Simulation summary

crystal & symmetry & system & theory & remark & total magnetic moment per atom [Bohr magnetons per atom] \\
\hline
AgCuF6 & No. 148 & (11-20) in-plane biaxial strain of +1.2% & TASK & - & 0.00 \\
LaGdY2Bi2 & No. 12 & - & PBEsol & - & 1.28 \\
ReMo2Mn & No. 216 & - & r2SCAN+SOC & not the ground state; doubtful & 0.55 \\
D03 Fe3Ga & - & - & PBEsol & doubtful & 1.47 \\